DFT results

Calculations on the reaction Si-O + CH3OH → Si-OCH3 + H-O of one molecule with one Si-O bond in borophosphosilicate glass (Si28B6P4O75, B:P:Si = 3:2:14) (cleavage of one 1.66 Å bond chosen for a low-lying transition state, between an attacked Si bonded to 4 O and a leaving O bonded to 1 P and 1 Si with a bond angle of 123°) with PBE0-D3(BJ) on r2SCAN+rVV10 geometries (remark: the glass is a bond-switching model; a higher saddle may lie on the way) yield a computed Eg(Γ) at the transition state of 7.58 eV.

Calculations on the reaction Se-Se + HF → Se-F + H-Se of one molecule with one Se-Se bond in amorphous As2Se3 network (single Se–Se bond (2.35 Å) chosen for a low TS energy, attacked Se with 1 Se and 1 As neighbours, leaving Se with 1 Se and 1 As neighbours at an angle of 92° to the bond) with PBE0-D3(BJ) on r2SCAN+rVV10 geometries (remark: a learned potential made the glass) yield a computed HOMO–LUMO gap at Γ of the initial molecule-free cell of 2.62 eV and a computed Γ-point band gap of the supercell in the pre-reaction complex of 2.60 eV.

With PBE0-D3(BJ) on r2SCAN+rVV10 geometries, we obtain for the reaction Si-N + HCl → Si-Cl + H-N of one molecule with one Si-N bond in amorphous Si2N2O (at one 1.7 Å bond picked as typical, with the attacked Si bonded to 4 N, and the leaving N to 3 Si at angles of 111° and 116° to the bond) (remark: a learned potential made the glass) a computed HOMO–LUMO gap at Γ of the initial molecule-free cell of 5.38 eV.

Calculations on the reaction Ta-N + CH3OH → Ta-OCH3 + H-N of one molecule with one Ta-N bond in amorphous Ta3N5 network (attack at the Ta of one TaN6 unit, on a typical 2.2 Å bond whose leaving N is shared by 4 Ta at 97°, 112° and 122° to it) with PBE0-D3(BJ) on r2SCAN+rVV10 geometries (remark: a learned potential made the glass; the molecule splits at another bond first) yield a computed supercell band gap at Γ in the product state of 2.69 eV.

With PBE0-D3(BJ) on r2SCAN+rVV10 geometries, we obtain for the reaction Ga-O + H2 → Ga-H + H-O of one molecule with one Ga-O bond in amorphous Ga2O3 network (at one Ga–O–Ga bridge of 140° chosen for a low-energy transition state and product, scissile bond 1.78 Å, 4 O around the attacked Ga, 2 Ga around the leaving O) (remark: a learned potential made the glass) a computed HOMO–LUMO gap at Γ of the initial molecule-free cell of 4.38 eV and a computed Γ-point band gap of the supercell in the pre-reaction complex of 4.50 eV.

Calculations on the reaction Si-O + NH3 → Si-NH2 + H-O of one molecule with one Si-O bond in amorphous CaMgSi2O6 network (one representative site: d(Si–O) = 1.68 Å, attacked Si neighbors 4 O, leaving O neighbors 2 Si + 1 Ca, ∠Si–O–X = 89°, 124° from this bond) with r2SCAN+rVV10 (remark: a learned potential made the glass; the highest of 2 saddles) yield a computed Eg(Γ) at the transition state of 4.57 eV.

With r2SCAN+rVV10, we obtain for the reaction Si-N + H2 → Si-H + H-N of one molecule with one Si-N bond in amorphous SiCN:H with a hydrogen content of 21 at.% (simulation cell Si46N32C26H28) (a single 1.74 Å bond taken as typical, Si under attack has 2 Si–N and 2 Si–C bonds, leaving N bridges 3 Si with angles of 90° and 129° to the attacked bond) (remark: the glass is a bond-switching model; this glass's gap and easiest reactions may be those of defects; the highest of 2 saddles; the attacked bond doesn't fully break) a computed Eg(Γ) at the transition state of 1.97 eV.

Calculations on the reaction Si-O + H2S → Si-SH + H-O of one molecule with one Si-O bond in a-SiO2 with OH:Si = 1:6 (Si36O75H6 cell) (single typical site: bond length 1.61 Å, Si under attack with 4 O neighbors, departing O with 2 Si neighbors and a bond angle of 150°) with r2SCAN+rVV10 (remark: the glass is a bond-switching model) yield a computed HOMO–LUMO gap at Γ of the initial molecule-free cell of 6.21 eV, a computed Γ-point band gap of the supercell in the pre-reaction complex of 4.40 eV, a computed Eg(Γ) at the transition state of 4.15 eV and a computed supercell band gap at Γ in the product state of 4.86 eV.

Calculations on the reaction Ge-Ge + H2O → Ge-OH + H-Ge of one molecule with one Ge-Ge bond in amorphous GeSe network (one 2.65 Å bond screened for low saddle-point energy, nearest neighbours 2 Se plus 2 Ge for the attacked Ge and 2 Se plus 2 Ge for the leaving Ge, whose remaining bonds lie 99°, 108° and 140° from this one) with r2SCAN+rVV10 (remark: a learned potential made the glass) yield a computed HOMO–LUMO gap at Γ of the initial molecule-free cell of 1.00 eV, a computed Γ-point band gap of the supercell in the pre-reaction complex of 1.01 eV and a computed supercell band gap at Γ in the product state of 1.09 eV.

With PBE0-D3(BJ) on r2SCAN+rVV10 geometries, we obtain for the reaction Al-N + H2 → Al-H + H-N of one molecule with one Al-N bond in amorphous Al3O3N (at one 1.89 Å bond picked as typical, with the attacked Al bonded to 1 O and 3 N, and the leaving N to 4 Al at angles of 82°, 88° and 114° to the bond) (remark: a learned potential made the glass; the attacked bond doesn't fully break) a computed Eg(Γ) at the transition state of 5.36 eV and a computed supercell band gap at Γ in the product state of 5.36 eV.

With PBE0-D3(BJ) on r2SCAN+rVV10 geometries, we obtain for the reaction Hf-O + NH3 → Hf-NH2 + H-O of one molecule with one Hf-O bond in amorphous Hf2Si2O5N2 network (at one representative 2.33 Å Hf–O bond, attacked Hf coordinated by 5 O and 2 N, leaving O by 1 Si and 2 Hf at 87° and 108° to that bond) (remark: a learned potential made the glass) a computed HOMO–LUMO gap at Γ of the initial molecule-free cell of 4.96 eV and a computed Γ-point band gap of the supercell in the pre-reaction complex of 5.19 eV.

With PBE0-D3(BJ) on r2SCAN+rVV10 geometries, we obtain for the reaction S-S + H2O → S-OH + H-S of one molecule with one S-S bond in amorphous GeS2 network (single bond picked as typical, 2.05 Å, attacked S with S/Ge neighbour counts 1/1, leaving S with S/Ge counts 1/1, angle 101° to the bond) (remark: a learned potential made the glass) a computed HOMO–LUMO gap at Γ of the initial molecule-free cell of 3.00 eV, a computed Γ-point band gap of the supercell in the pre-reaction complex of 3.01 eV and a computed supercell band gap at Γ in the product state of 3.07 eV.